When K<sub>2</sub>PtC<sub>6</sub>Sb<sub>2</sub> (P-3m1) is calculated with r2SCAN meta-GGA, the magnetic moment per atom is 0.00 μ_B/atom.
We ran r2SCAN+rVV10 on SrAgP (P6<sub>3</sub>/mmc) and found that its magnetic moment per atom is 0.00 μ_B/atom.
We ran r2SCAN meta-GGA on C15 HfZn<sub>2</sub> and found that its magnetic moment per atom is 0.34 μ_B/atom.
When Nb<sub>2</sub>BeN (Cmcm) is calculated with r2SCAN meta-GGA, the magnetic moment per atom is 0.00 μ_B/atom.
We ran r2SCAN+rVV10 on Pt<sub>3</sub>CuBi<sub>8</sub> (R-3) and found that its magnetic moment per atom is 0.00 μ_B/atom.
When germanium(IV) sulfide (GeS<sub>2</sub>) (Pbam) is calculated with r2SCAN meta-GGA, the magnetic moment per atom is 0.00 μ_B/atom.
We ran r2SCAN+rVV10 on Cs6OS2 (I4/m) and found that its magnetic moment per atom is 0.00 μ_B/atom.
When LiHgCO<sub>3</sub> (P-1) is calculated with HSE06 hybrid DFT, the magnetic moment per atom is 0.00 μ_B/atom.